Simulation summary

formula, case, functional, remark, "core-level Pt 4f7/2 binding-energy shift (relative to Pt bonded to 8 C in gaseous Pt(MeCp)Me3, after adding the adsorbate-free surface's work function) [eV]"
bare Pnma-NiSi(010) (shortest cell edge along b), "Pt atom (in C8H13Pt; bonded to 7 C, and to Si of the surface) of reacted Pt(MeCp)Me3 (split into C8H13Pt (on Si) and CH3 (on Si)), coverage 0.89 per nm²", RPBE ΔSCF on r2SCAN+rVV10 geometries, "not checked against measurements; the thin slab distorts; the surface is metastable, as it has a lower form; other products may be lower; less sure for a transition metal in a compound", -1.09
bare Ir(111), "Pt atom (in C8H13Pt; bonded to 4 C, and to 3 Ir of the surface) of the adsorbed product of the step Pt(MeCp)Me3 → Pt(MeCp)Me2* + Me*, coverage 0.98 per nm²", PBEsol ΔSCF on r2SCAN+rVV10 geometries, not checked against measurements; the product may have lower forms; less sure for a transition metal in a compound, -1.15